Simulation summary

According to DFT (r2SCAN), an O atom (bonded to 1 In and 3 Ga; to 1 In and 2 Ga without the defect; 3.89 Å from the defect) at interstitial H (charge -1; as a hydroxyl; nearest metals In at 2.4 Å, In at 2.5 Å, In at 2.5 Å, In at 2.9 Å and Ga at 3.2 Å) in amorphous In-Ga-O with In:Ga = 2:1 (remark: such values missed their lab check; a learned potential made the glass; it may ionize in a larger cell; metals trap two of the electrons, and in HSE06 such forms are almost never as stable as charge +1; includes a lasting rearrangement of the glass) has a ¹⁷O quadrupolar coupling constant C_Q of 3.44 MHz and an asymmetry parameter η of the electric field gradient tensor of 0.68.
According to DFT (r2SCAN), an O atom (bonded to 1 In and 3 Zn; 3.61 Å from the defect) at an O vacancy with one H 2.3 Å away (charge -1; as H on metal; the missing O was bonded to 1 In and 4 Zn; the metals nearest to the vacant site are Zn at 1.5 Å, Zn at 1.7 Å, Zn at 2.0 Å, Zn at 2.4 Å and In at 2.4 Å) in amorphous In-Zn-O with In:Zn = 1:5 (remark: such values missed their lab check; a learned potential made the glass; it may ionize in a larger cell; metals trap two of the electrons, and in HSE06 such forms are almost never as stable as charge +1) has a ¹⁷O quadrupolar coupling constant C_Q of 2.70 MHz and an asymmetry parameter η of the electric field gradient tensor of 0.72.
At the HSE06 on r2SCAN geometries level, an O atom (bonded to 3 In and 1 Ga; 3.71 Å from the defect) at interstitial H (charge +1; as a hydroxyl; nearest metals Ga at 2.3 Å, Zn at 2.5 Å, In at 2.6 Å, Ga at 3.0 Å and In at 3.2 Å) in amorphous In-Ga-Zn-O (In:Ga:Zn = 2:3:1) (remark: such values missed their lab check; a learned potential made the glass; the sign means little, as η is near 1) shows a ¹⁷O quadrupolar coupling constant C_Q of -1.96 MHz.
According to DFT (r2SCAN), an O atom (bonded to 3 Ga; 3.75 Å from the defect) at an O vacancy with one H 2.2 Å away (charge -1; as H on metal; the missing O was bonded to 2 Ga and 1 Zn; the metals nearest to the vacant site are Ga at 1.6 Å, Ga at 1.7 Å, Zn at 2.4 Å, Ga at 3.0 Å and Ga at 3.1 Å) in amorphous Ga-Zn-O with Ga:Zn = 5:1 (remark: such values missed their lab check; a learned potential made the glass; metals trap two of the electrons) has a ¹⁷O quadrupolar coupling constant C_Q of 5.35 MHz and an asymmetry parameter η of the electric field gradient tensor of 0.27.
According to DFT (r2SCAN), an O atom (bonded to 1 In and 2 Ga; 3.55 Å from the defect) at interstitial H (charge -1; as H on metal; nearest metals Ga at 1.5 Å, Ga at 2.5 Å, Ga at 3.0 Å, Ga at 3.1 Å and Ga at 3.3 Å) in amorphous In-Ga-O with In:Ga = 1:2 (remark: such values missed their lab check; a learned potential made the glass; usually not the lowest form at this charge) has a ¹⁷O quadrupolar coupling constant C_Q of 5.68 MHz and an asymmetry parameter η of the electric field gradient tensor of 0.49.
At the HSE06 on r2SCAN geometries level, an O atom (bonded to 4 In; 2.75 Å from the defect) at interstitial H (charge +1; as a hydroxyl; nearest metals Ga at 2.4 Å, In at 2.6 Å, In at 2.7 Å, In at 2.8 Å and In at 3.1 Å) in amorphous In-Ga-O with In:Ga = 3:1 (remark: such values missed their lab check; a learned potential made the glass; the sign means little, as η is near 1) shows a ¹⁷O quadrupolar coupling constant C_Q of 2.66 MHz.
At the DFT (r2SCAN) level, an O atom (bonded to 3 In and 1 Zn at 2.11 to 2.27 Å) in amorphous In-Zn-O with In:Zn = 2:1 (defect-free, quenched sample 5) (remark: such values missed their lab check; a learned potential made the glass) shows a ¹⁷O quadrupolar coupling constant C_Q of 3.37 MHz and an asymmetry parameter η of the electric field gradient tensor of 0.46.
According to DFT (r2SCAN), an O atom (bonded to 1 In, 2 Ga and 1 Zn at 1.97 to 2.23 Å) in amorphous In-Ga-Zn-O (In:Ga:Zn = 1:4:1) (defect-free, quenched sample 3) (remark: such values missed their lab check; a learned potential made the glass) has a ¹⁷O quadrupolar coupling constant C_Q of 1.74 MHz and an asymmetry parameter η of the electric field gradient tensor of 0.50.
According to DFT (r2SCAN), an O atom (bonded to 3 In at 2.05 to 2.21 Å) in amorphous In-Ga-Zn-O (In:Ga:Zn = 5:1:3) (defect-free, quenched sample 6) (remark: such values missed their lab check; a learned potential made the glass) has a ¹⁷O quadrupolar coupling constant C_Q of 5.91 MHz and an asymmetry parameter η of the electric field gradient tensor of 0.23.
At the HSE06 on r2SCAN geometries level, an O atom (bonded to 1 In and 3 Zn; 3.63 Å from the defect) at an O vacancy (charge +2; the missing O was bonded to 1 Ga and 2 Zn; nearest metals Zn at 2.2 Å, Ga at 2.7 Å, Zn at 2.8 Å, Zn at 3.0 Å and Ga at 3.5 Å) in non-crystalline InGaZnO<sub>4</sub> formed by cooling at 3 kelvin per picosecond (remark: such values missed their lab check; a learned potential made the glass; includes a lasting rearrangement of the glass) shows a ¹⁷O quadrupolar coupling constant C_Q of 2.46 MHz.
According to HSE06 on r2SCAN geometries, an O atom (bonded to 2 In and 2 Zn; 3.13 Å from the defect) at interstitial H (charge -1; as a hydroxyl; nearest metals In at 2.6 Å, In at 2.7 Å, In at 2.8 Å, Zn at 3.2 Å and In at 3.2 Å) in amorphous In-Ga-Zn-O (In:Ga:Zn = 4:1:1) (remark: such values missed their lab check; a learned potential made the glass; it may ionize in a larger cell; metals trap two of the electrons, and in HSE06 such forms are almost never as stable as charge +1) has a ¹⁷O quadrupolar coupling constant C_Q of -2.54 MHz.
According to LAK on r2SCAN geometries, an O atom (bonded to 1 In, 1 Ga and 2 Zn; to 1 Ga and 3 Zn without the defect; 2.42 Å from the defect) at an O vacancy with one H 3.5 Å away (charge -1; as H on metal; the missing O was bonded to 1 Ga and 3 Zn; the metals nearest to the vacant site are Zn at 1.5 Å, Ga at 1.7 Å, Zn at 2.0 Å, In at 3.3 Å and Ga at 3.5 Å) in amorphous In-Ga-Zn-O (In:Ga:Zn = 3:2:1) (remark: such values missed their lab check; a learned potential made the glass; metals trap two of the electrons, and in HSE06 such forms are almost never as stable as charge +1) has a ¹⁷O quadrupolar coupling constant C_Q of 2.27 MHz.
At the HSE06 on r2SCAN geometries level, an O atom (bonded to 2 Ga at 1.81 to 1.83 Å) (the higher in coupling of 2 such) in amorphous In-Ga-O with In:Ga = 1:5 (defect-free, quenched sample 6) (remark: such values missed their lab check; a learned potential made the glass) shows a ¹⁷O quadrupolar coupling constant C_Q of 5.77 MHz.
According to HSE06 on r2SCAN geometries, an O atom (bonded to 3 Ga; 3.53 Å from the defect) at interstitial H (charge +1; as a hydroxyl; nearest metals Ga at 2.3 Å, Ga at 2.4 Å, In at 2.8 Å, Ga at 2.9 Å and In at 3.0 Å) in amorphous In-Ga-Zn oxide (In:Ga:Zn = 1:2:1) (remark: such values missed their lab check; a learned potential made the glass; includes a lasting rearrangement of the glass) has a ¹⁷O quadrupolar coupling constant C_Q of 5.92 MHz.
At the LAK on r2SCAN geometries level, an O atom (bonded to 1 In, 1 Ga and 2 Zn; 3.54 Å from the defect) at an O vacancy holding one H (charge -1; as H on metal; the missing O was bonded to 1 In, 1 Ga and 2 Zn; nearest metals Zn at 1.5 Å, Ga at 1.7 Å, Zn at 2.0 Å, In at 2.6 Å and Ga at 3.5 Å) in amorphous In-Ga-Zn-O (In:Ga:Zn = 1:3:6) (remark: such values missed their lab check; a learned potential made the glass; metals trap two of the electrons, and in HSE06 such forms are almost never as stable as charge +1) shows a ¹⁷O quadrupolar coupling constant C_Q of 2.79 MHz.
At the DFT (r2SCAN) level, an O atom (bonded to 4 In; 3.22 Å from the defect) at an O vacancy with one H 3.4 Å away (charge -1; as H on metal; the missing O was bonded to 3 In and 1 Zn; the metals nearest to the vacant site are Zn at 1.6 Å, In at 1.9 Å, In at 1.9 Å, In at 2.8 Å and In at 3.4 Å) in amorphous In-Zn oxide (In:Zn = 1:1) (remark: such values missed their lab check; a learned potential made the glass; it may ionize in a larger cell; metals trap two of the electrons, and in HSE06 such forms are almost never as stable as charge +1) shows a ¹⁷O quadrupolar coupling constant C_Q of 0.95 MHz and an asymmetry parameter η of the electric field gradient tensor of 0.66.
According to DFT (r2SCAN), an O atom (bonded to 3 In; 3.10 Å from the defect) at an O vacancy holding one H (charge -1; as H on metal; the missing O was bonded to 4 In; nearest metals In at 2.0 Å, In at 2.5 Å, In at 2.5 Å, Ga at 2.7 Å and In at 3.2 Å) in amorphous In-Ga-Zn oxide (In:Ga:Zn = 10:1:1) (remark: such values missed their lab check; a learned potential made the glass; it may ionize in a larger cell; metals trap two of the electrons, and in HSE06 such forms are almost never as stable as charge +1; includes a lasting rearrangement of the glass) has a ¹⁷O quadrupolar coupling constant C_Q of 3.60 MHz and an asymmetry parameter η of the electric field gradient tensor of 0.80.
According to HSE06 on r2SCAN geometries, an O atom (bonded to 2 In and 2 Ga; 2.72 Å from the defect) at an O vacancy holding two H (charge +2; as one H on metal and a hydroxyl; the missing O was bonded to 3 Ga; nearest metals Ga at 1.9 Å, Ga at 2.0 Å, Ga at 2.4 Å, In at 3.3 Å and Ga at 3.3 Å) in amorphous In-Ga-O with In:Ga = 1:1 (remark: such values missed their lab check; a learned potential made the glass) has a ¹⁷O quadrupolar coupling constant C_Q of 3.96 MHz.
At the DFT (r2SCAN) level, an O atom (bonded to 2 Ga and 1 Zn; 3.63 Å from the defect) at interstitial H (charge -1; as a hydroxyl; nearest metals Ga at 2.3 Å, Zn at 2.5 Å, Ga at 2.7 Å, Zn at 2.8 Å and Ga at 2.9 Å) in amorphous Ga-Zn oxide (Ga:Zn = 2:1) (remark: such values missed their lab check; a learned potential made the glass; metals trap two of the electrons) shows a ¹⁷O quadrupolar coupling constant C_Q of 3.74 MHz and an asymmetry parameter η of the electric field gradient tensor of 0.37.
According to HSE06 on r2SCAN geometries, an O atom (bonded to 4 In; 3.80 Å from the defect) at an O vacancy (charge 0; the missing O was bonded to 3 In; nearest metals In at 1.9 Å, In at 2.0 Å, In at 2.3 Å, In at 2.5 Å and In at 3.4 Å) in amorphous form of In<sub>2</sub>O<sub>3</sub> (remark: such values missed their lab check; a learned potential made the glass; it may ionize in a larger cell; includes a lasting rearrangement of the glass; the sign means little, as η is near 1) has a ¹⁷O quadrupolar coupling constant C_Q of 2.90 MHz.
According to HSE06 on r2SCAN geometries, an O atom (bonded to 2 Ga and 1 Zn at 1.80 to 1.95 Å) in amorphous Ga-Zn-O with Ga:Zn = 1:1 (defect-free, quenched sample 4) (remark: such values missed their lab check; a learned potential made the glass; the sign means little, as η is near 1) has a ¹⁷O quadrupolar coupling constant C_Q of 4.81 MHz.
At the DFT (r2SCAN) level, an O atom (bonded to 3 In and 1 Zn; 3.91 Å from the defect) at an O vacancy holding one H (charge -1; as H on metal; the missing O was bonded to 2 In and 2 Zn; nearest metals Zn at 1.7 Å, In at 1.9 Å, Zn at 2.2 Å, In at 2.4 Å and Zn at 3.3 Å) in amorphous In-Ga-Zn-O (In:Ga:Zn = 3:1:1) (remark: such values missed their lab check; a learned potential made the glass; it may ionize in a larger cell; metals trap two of the electrons, and in HSE06 such forms are almost never as stable as charge +1) shows a ¹⁷O quadrupolar coupling constant C_Q of -0.77 MHz and an asymmetry parameter η of the electric field gradient tensor of 0.46.
At the DFT (r2SCAN) level, an O atom (bonded to 3 Ga at 1.85 to 1.88 Å) (the higher in coupling of 2 such) in amorphous Ga2O3 (defect-free, quenched sample 8) (remark: such values missed their lab check; a learned potential made the glass) shows a ¹⁷O quadrupolar coupling constant C_Q of 5.40 MHz and an asymmetry parameter η of the electric field gradient tensor of 0.26.
According to LAK on r2SCAN geometries, an O atom (bonded to 2 Ga and 1 Zn; 3.76 Å from the defect) at an O vacancy holding two H (charge 0; as two H on metals; the missing O was bonded to 3 In and 1 Zn; nearest metals In at 2.0 Å, In at 2.1 Å, Zn at 2.5 Å, In at 2.6 Å and Zn at 3.2 Å) in amorphous In-Ga-Zn oxide (In:Ga:Zn = 2:1:3) (remark: such values missed their lab check; a learned potential made the glass) has a ¹⁷O quadrupolar coupling constant C_Q of 3.99 MHz.